| Formula | Symmetry | System | Method | Remark | Result |
|---|---|---|---|---|---|
| Sr<sub>2</sub>MgIn<sub>3</sub> | Fmmm | - | r2SCAN+rVV10 | - | formation energy from the elements -0.49 eV atom⁻¹ |
| NaYPt<sub>6</sub>Au<sub>2</sub>B<sub>2</sub> (10-11) | P6/mmm | - | DFT-r2SCAN | - | surface energy per unit area 1.38 J m⁻² |
| Mg<sub>3</sub>Ge<sub>2</sub>Se<sub>2</sub> | R-3m | - | r2SCAN+rVV10 | - | cell volume per atom 23.3 A^3/atom |
| FeGa | C2/m | - | DFT-r2SCAN | - | largest local moment 2.57 μ_B; saturation magnetic polarisation J<sub>s</sub> 0.00 T; magnitude of the spin polarization at the Fermi level 0.00 %; energy by which FM order is favored over the best competing order -5.3 meV per magnetic atom |
| Cs2P2S6 | Immm | - | DFT-r2SCAN | - | formation energy from the elements -0.84 eV atom⁻¹ |
| BaCa2O3 | P-3m1 | (01-13) surface | DFT-r2SCAN | - | surface energy per unit area 0.65 J m⁻² |
| orthorhombic Mn6ZnB6 | Cmmm, #65 | - | DFT-PBEsol | - | shear modulus 161 GPa; E-modulus 398 GPa |
| TiV<sub>2</sub>C<sub>2</sub> | Fddd | - | DFT-r2SCAN | - | B<sub>0</sub> 210 GPa |
| Pt<sub>3</sub>SbP<sub>5</sub> (20-21) | P3 | - | DFT-r2SCAN | may be polar | surface energy per unit area 1.56 J m⁻² |
| calcite-type ScBO<sub>3</sub> | - | Be<sub>B</sub> defect | the study of a defect (r2SCAN, against HSE06's band edges, with one trapped carrier's self-interaction removed) | - | formation energy of the dopant with the Fermi level at midgap 0.52 eV |
| ordered SnSe<sub>0.75</sub>S<sub>0.25</sub> | R3m | - | DFT-HSE06 | - | formation energy from the elements -0.39 eV atom⁻¹ |
| IrGaSn<sub>2</sub> (100) | Cmce | slab: large | RPBE | - | ΔE<sub>ads</sub>(CH<sub>3</sub>) at the RPBE level 0.90 eV |